Calculated properties

Pa₃CeSe₈ (space group #166) by r2SCAN+rVV10 -> mean Bader charge on cerium atoms 1.84 e, mean Bader charge on protactinium atoms 2.14 e, mean Bader charge on selenium atoms -1.03 e
Y₄SbAsS₂ (space group #10) by DFT (r2SCAN) -> mean Bader charge on yttrium atoms 1.76 e, mean Bader charge on antimony atoms -1.79 e, mean Bader charge on arsenic atoms -1.95 e, mean Bader charge on sulfur atoms -1.65 e
Al₄ZnNi (space group #141) by DFT (r2SCAN) -> mean Bader charge on nickel atoms -3.66 e, mean Bader charge on zinc atoms -2.41 e, mean Bader charge on aluminum atoms 1.52 e
Co₃Ti₂Y (space group #123) by DFT (r2SCAN) -> mean Bader charge on yttrium atoms 1.38 e, mean Bader charge on titanium atoms 1.32 e, mean Bader charge on cobalt atoms -1.34 e
InBi₂YO₆ (space group #14) by DFT (r2SCAN) -> mean Bader charge on yttrium atoms 2.23 e, mean Bader charge on bismuth atoms 1.87 e, mean Bader charge on indium atoms 1.96 e, mean Bader charge on oxygen atoms -1.32 e
HfCrAgSe₄ (space group #74) by DFT (r2SCAN) -> mean Bader charge on silver atoms 0.37 e, mean Bader charge on chromium atoms 1.28 e, mean Bader charge on hafnium atoms 2.13 e, mean Bader charge on selenium atoms -0.94 e
GaRhY₂ (space group #11) by DFT (r2SCAN) -> mean Bader charge on yttrium atoms 1.56 e, mean Bader charge on rhodium atoms -1.98 e, mean Bader charge on gallium atoms -1.14 e
CdTlKF₄ (space group #107) by DFT (r2SCAN) -> mean Bader charge on potassium atoms 0.90 e, mean Bader charge on thallium atoms 0.86 e, mean Bader charge on cadmium atoms 1.48 e, mean Bader charge on fluorine atoms -0.81 e